asymmetric Σ75 boundary between bcc Mo grains with (3 -4 0) and (2 -11 10) boundary planes, misorientation 52.2°, with an interstitial O atom, site ranked 135 of 142 by stability with a machine-learned interatomic potential (1 = most stable), 0.67 solute atoms/nm²; r2SCAN + Landauer transport (remark: this method missed its lab check on pure metals' clean boundaries); segregation-induced change in GB specific resistance 0.045 fΩ m²; resistance-area product 0.990 fΩ m²; mean reflection coefficient for electrons arriving from the (3 -4 0) grain 54.2 %; mean reflection coefficient for electrons arriving from the (2 -11 10) grain 53.5 %; G/A (Landauer) 0.5439 ×10¹⁵ S/m²
hcp Ru (11-21)[1-100] symmetrical tilt grain boundary containing B, interstitial solute, 2.39×10¹⁴ atoms/cm²; LAK + Landauer transport (remark: the same calculation in r2SCAN missed its lab check on pure metals' clean boundaries; may not be converged); segregation-induced change in GB specific resistance 0.155 fΩ m²; resistance-area product 0.552 fΩ m²; mean electron reflection probability 46.5 %; G/A (Landauer) 0.8411 ×10¹⁵ S/m²
Ru at the Σ3 (112)[1-10] symmetric tilt grain boundary in fcc Cu, substituting for Cu, 6.39 solute atoms per nm²; r2SCAN + Landauer transport (remark: this method missed its lab check on pure metals' clean boundaries; may not be converged); segregation-induced change in GB specific resistance 0.383 fΩ m²; resistance-area product 0.488 fΩ m²; mean electron reflection probability 35.5 %; G/A (Landauer) 0.7278 ×10¹⁵ S/m²